DFT results

With HSE06@PBE, we obtain for 1T-HfS2 (P-3m1) ((0001)-plane biaxial strain: +1.6%, cell clamped out of plane) a calculated band gap Eg of 1.90 eV. Experimentally, unstrained HfS2 (P-3m1) has a band gap of 1.96 eV.
Calculations on ordered Hg0.375Zn0.625S (P3m1) ((0001)-plane biaxial strain: +3%, cell clamped out of plane) with GLLB-SC yield a calculated band gap Eg of 1.29 eV.
With HSE06@PBE, we obtain for ordered Hf0.5Zr0.5O2 (P-4m2) ([001] axis strained uniaxially by +2%) a calculated band gap Eg of 6.33 eV.
Calculations on cubic KZnF3 ([001] axis strained uniaxially by -2.25%) with HSE06@PBE yield a calculated band gap Eg of 6.28 eV.
With LDA, we obtain for ordered Ga0.2Al0.8Sb (Cm) (ε_biax = -2.4% in the (100) plane) a calculated band gap Eg of 0.70 eV. In experiments on Ga0.2Al0.8Sb (alloy, F-43m), the band gap is 1.49 eV (300 K, cast ingot, p-type 8.6e17 to 2.8e18 cm-3, optical).
With HSEsol, we obtain for ordered Sn0.75Si0.25 (P3m1) (remark: doubtful: the step to a band edge, which was taken from another method's bands, may not hold here) a calculated band gap Eg of 0.23 eV.
With optB88-vdW, we obtain for Ga4N3As (P3m1) ([1-100] axis strained uniaxially by -1.5%) a calculated band gap Eg of 0.00 eV.
Calculations on Si2GeN4 (P1) (+1% [010] uniaxial strain, lateral dimensions fixed) with HSE06@PBE yield a calculated band gap Eg of 5.13 eV.
Calculations on LuNi2B2Ge (I4/mmm) with PBE yield a calculated band gap Eg of 0.00 eV.
With RPBE+D3, we obtain for CdSbTe3 (C2/m) a calculated band gap Eg of 0.00 eV.
Calculations on MoSeTe (P-6m2) with HSE06@PBE yield a calculated band gap Eg of 1.07 eV.
With GW (G₀W₀@PBE), we obtain for BN (F-43m) a calculated band gap Eg of 6.09 eV. When it is measured, the band gap is 6.27 eV (β, indirect).
Calculations on HfWTi2O8 (Pmm2) (ε_biax = -0.75% in the (001) plane) with r²SCAN yield a calculated band gap Eg of 0.00 eV.
With revPBE, we obtain for MgY2NiLi (Cmmm) a calculated band gap Eg of 0.00 eV.
Calculations on TaNbO5 (Pmn2_1) with LDA yield a calculated band gap Eg of 2.10 eV.
With GW (G₀W₀@PBE), we obtain for ScVAs2Br2 (Pm) (+1.5% uniaxial strain along [010]) a calculated band gap Eg of 1.09 eV.
Calculations on rhombohedral BaTiO3 (R3m) with GW (G₀W₀@LDA) yield a calculated band gap Eg of 4.34 eV. As measured, BaTiO3 (P4mm) has a band gap of 3.3 eV (n-type).
With PBEsol+D3(BJ), we obtain for Ga2AlNAs2 (P3m1) (ε_biax = +1.5% in the (0001) plane) a calculated band gap Eg of 0.00 eV.
With LDA, we obtain for MgCd4Se2Te3 (I-4m2) a calculated band gap Eg of 0.59 eV.
Calculations on KScSTe (R3m) with GW (G₀W₀@PBEsol) yield a calculated band gap Eg of 1.89 eV.
With HSE06, we obtain for NaBiF6 (Fm-3m) a calculated band gap Eg of 4.97 eV.
Calculations on BiSbN2Cl2 (Cmmm) with RPBE yield a calculated band gap Eg of 0.00 eV.
Calculations on a sheet of GeBi2S2Te2 (biaxially strained in plane by +1%) with PBEsol yield a calculated band gap Eg of 0.00 eV.
Calculations on Mo4S3Se3Te2 (Pm) with vdW-DF-cx yield a calculated band gap Eg of 0.53 eV.
Calculations on La2FeAlO6 (R-3) (ε_biax = +1.5% in the (0001) plane) with vdW-DF-cx yield a calculated band gap Eg of 0.24 eV.
Calculations on HgTe (P3_221) (ε_biax = -2% in the (0001) plane) with r²SCAN yield a calculated band gap Eg of 0.85 eV. When unstrained HgTe (zincblende, F-43m) is measured, the band gap is 0.0 eV (298 K, zero-gap, direct).
Calculations on Nb5MoC3N3 (P3m1) (ε_biax = +1.5% in the (0001) plane) with PBE yield a calculated band gap Eg of 0.00 eV.
With PBEsol, we obtain for Sn3Ge5 (P-43m) (on the lattice of Sn3Si5) a calculated band gap Eg of 0.00 eV.
With PBE, we obtain for SrRuO3 (I4/mcm) ((001)-plane biaxial strain: +2%, cell clamped out of plane) a calculated band gap Eg of 0.00 eV. Experiment gives unstrained SrRuO3 (Pnma) a band gap of 0 eV (a metal, no gap).
Calculations on Ga4Al2P3Sb3 (P-4m2) (P-4m2 chemical order, 44% hetero-pairs) with HSE06 yield a calculated band gap Eg of 0.97 eV.
With GW (G₀W₀@PBE), we obtain for wurtzite AlP (using the GaP cell parameters) a calculated band gap Eg of 2.77 eV. In experiments on unstrained AlP (F-43m), the band gap is 2.52 eV (0 K, indirect).
Calculations on Ga2Al2N3Sb (P3m1) with LAK yield a calculated band gap Eg of 0.00 eV.